Computed values

3C-SiC [F$\bar{4}$3m, No. 216], Cl$_\text{C}$ center, defects of charge +1 at 1 × 10²⁰ cm⁻³, no scattering by free electrons or holes; HSE06 (partly with r2SCAN force constants) + T-matrix and Boltzmann transport (remark: the same calculation in r2SCAN missed its lab check on dopants that give free carriers; from a small supercell, whose images affect the defect strongly); average inverse relaxation time for phonon-defect scattering at 2 THz (mass term only): 0.048 ns⁻¹; average inverse relaxation time for phonon-defect scattering at 3 THz (mass term only): 0.27 ns⁻¹; average inverse relaxation time for phonon-defect scattering at 4 THz (mass term only): 1.0 ns⁻¹; average inverse relaxation time for phonon-defect scattering at 6 THz (mass term only): 8.7 ns⁻¹; average inverse relaxation time for phonon-defect scattering at 8 THz (mass term only): 44 ns⁻¹; average inverse relaxation time for phonon-defect scattering at 12 THz (mass term only): 22 ns⁻¹
the intermediate in the aqueous cleavage of the Si-Si bond of SiH3-SiH3 (a cluster model of silicon) by HF2⁻ with NH4⁺, 3 further explicit waters, etchant at 1 mol/L, its parts already together, associative path; at this point: adduct; ωB97M-V/SMD//B3LYP-D4; Wiberg index of the scissile Si–Si bond to the leaving group: 0.86; q$_{IAO}$(central Si): 0.63 e; IAO atomic charge on the departing Si atom: 0.22 e; Si–F Wiberg index for the newly created bond: 0.27
Si, Mn$_\text{Si}$ center, charge 0, spin 3/2, about C3v symmetry, nucleus: Si with 3 Si at 2.33 to 2.36 Å and 1 Mn at 2.48 Å, 2.48 Å from the atom with the most spin, mean of 3 alike; PBEsol on HSE06 geometries (remark: may be spin-contaminated; the isotropic part lacks core polarization); isotropic HFCC of ²⁹Si: 31.1 MHz; ²⁹Si anisotropic HFCC A$_{aniso}$ (A∥ = A$_{iso}$ + 2A_aniso): 4.42 MHz
Li$_{2}$AuBi [F$\bar{4}$3m, No. 216], crystal structure from r2SCAN; LAK + Boltzmann transport with a constant relaxation time (remark: the same calculation in r2SCAN missed its lab check on Hall coefficients for a constant mean free path; the lattice has imaginary phonons at 295 K in one or more functionals); normal Hall coefficient at 295 K (low field, negative for n-type conduction): -9.78 ×10⁻¹⁰ m³/C
β-Si$_{3}$N$_{4}$ (0001) facet functionalized with NH$_{2}$ at 6.0/nm² and NH at 6.0/nm², N atom (in H4NSi; bonded to 2 H and Si; accepting an H bond from N) of the adsorbed product of the step N-SiH2I* + NH3 → N-SiH2(NH2)* + HI (earlier: SiH2I2 binds at N-H and loses I as HI), surface concentration Γ = 0.67 nm⁻²; r2SCAN+rVV10 (remark: the product may have lower forms); d(N–H): 1.01 Å; d(N–Si): 1.73 Å; d(H···A) of the H-bond accepted from N: 2.28 Å; height relative to the topmost heavy atom of the surface before adsorption: 2.2 Å
Ru [P6$_{3}$/mmc, No. 194], stretched along [10$\bar{1}$0], otherwise unconstrained; DFT-r2SCAN; interatomic distance for the most elongated Ru–Ru neighbor pair under 12.5% tensile strain: 2.949 Å; interatomic distance for the most elongated Ru–Ru neighbor pair under 15% tensile strain: 3.001 Å; interatomic distance for the most elongated Ru–Ru neighbor pair under 17.5% tensile strain: 3.053 Å; interatomic distance for the most elongated Ru–Ru neighbor pair under 20% tensile strain: 3.106 Å
atomic H on the Al-terminated Al3Ti(110) surface, 1.4 H atoms/nm², most stable site; BEEF-vdW on rescaled rev-vdW-DF2 geometries (remark: the same calculation in rev-vdW-DF2 missed its lab check on pure metals); adsorption energy of H relative to ½ H$_{2}$(g) (negative = exothermic): 0.00 eV
free-standing (111) slab of polar orthorhombic (Pca21) HfO$_{2}$ with 5 cation layers, polar axis along c, clean surfaces; r2SCAN+rVV10 (remark: not checked against measurements; includes the effect of the field from its faces' net charge); surface excess energy per unit area relative to the parent crystal, averaged over both sides: 1.763 J/m²; E$_{rel}$ (reference: bulk monoclinic P21/c): 539.1 meV per cation